Calculated properties

* Li2CuAs [P63/mmc]: HSE06 calculated band gap Eg 0.00 eV
* HfIrGe [Pnma]: r2SCAN mass per unit volume 14.94 g/cc, energy relative to competing phases -79 meV/atom, cohesion energy 6.68 eV per atom, electronic DOS g(EF) 0.58 per eV per atom
* LuYBi₂O₆ [R3, no. 146]: r2SCAN+D4 calculated band gap Eg 3.47 eV
* Li₃BiS₃ [P4/nmm, no. 129]: r2SCAN+rVV10 calculated band gap Eg 1.05 eV
* Pb2I3Br [P21/m]: r2SCAN+rVV10 maximum Brillouin figure of merit n⁷p²/(ρv) 4093 10⁻⁹ m² s/kg
* Sc2Co3Si [R-3m]: PBE calculated band gap Eg 0.00 eV
* SrTaN₂ [P2₁/m, no. 11]: r2SCAN formation energy -1.24 eV per atom
* Pb₂(CO₃)(SeO₃) [R3m, no. 160]: HSE06 calculated band gap Eg 4.49 eV
* Rb₂CaH₄ [I4/mmm, no. 139]: r2SCAN mass per unit volume 2.40 g/cc, energy relative to competing phases 4 meV/atom
* B2 ScCu, wavelength: 555, thickness: 10: PBEsol, from the optical spectrum free-carrier plasma energy 5.25 eV
* ScHf2ZrN4 [P4/mmm]: r2SCAN smallest principal value of the plasma frequency tensor 7.86 eV, intraband plasma frequency maximised over crystal directions 7.87 eV, rms Fermi velocity 10.11 10⁵ m/s, ρλ product 8.3 10⁻¹⁶ Ω m², minimum ρλ over the transport axes 8.2 10⁻¹⁶ Ω m², ρλ figure of merit along the least favorable axis 8.3 10⁻¹⁶ Ω m²
* LiTaN₂ [R3̄m, no. 166]: r2SCAN electron density-of-states effective mass 1.47 m_0, lightest principal electron mass 0.49 m_0, effective electron mass mn* in the direction of largest mass 0.83 m_0, energy separation to the next conduction band at the CBM 3.30 eV, hole density-of-states effective mass 3.62 m_0, smallest principal effective mass of holes 0.81 m_0
* ZrNbB₂P [P3m1, no. 156]: r2SCAN mass per unit volume 6.27 g/cc, cohesion energy 6.61 eV per atom, electronic DOS g(EF) 0.142 per eV per atom
* La₂Ru₃Sn [R3̄m, no. 166]: PBEsol mass per unit volume 9.85 g/cc, electronic DOS g(EF) 1.12 per eV per atom
* orthorhombic hydrogen chloride: LDA inverse absorption coefficient α⁻¹ at 30.4 nm from time-dependent density functional theory 353.6 nm, inverse absorption coefficient α⁻¹ at 58.4 nm from time-dependent density functional theory 12.8 nm, 30.4 nm reflectivity calculated with time-dependent DFT 0.23 %, 58.4 nm reflectivity calculated with time-dependent DFT 6.0 %, 1/e absorption depth at 30.4 nm normalised to that at 58.4 nm 27.6
* Cs₆CdPb₈ [R3̄, no. 148]: r2SCAN+rVV10 cell volume per atom 47.5 Å3/atom
* Pb₄Se₃Cl₂ [P3̄m1, no. 164]: r2SCAN+rVV10 calculated band gap Eg 1.12 eV
* CaRu2As2 [I4/mmm]: PBEsol electrical resistivity of a square nanowire 8 nm wide at room temperature 29.2 μΩ cm
* BiHg2F5 [P21/m]: r2SCAN formation energy -1.91 eV per atom
* Rb₄Ta₃SbO₁₂ [Pm, no. 6]: r2SCAN low-frequency dielectric constant 62.5
* PtGaSe [P21/c]: r2SCAN cell volume per atom 18.8 Å3/atom
* barium iodate (Ba(IO₃)₂) [R3, no. 146]: HSE06 calculated smallest direct gap 3.76 eV
* NaVMoO₆ [P1, no. 1]: HSE06 calculated band gap Eg 3.32 eV
* Cd₅Te₄Cl₂ [C2, no. 5]: r2SCAN+rVV10 magnetic moment 0.00 μB/atom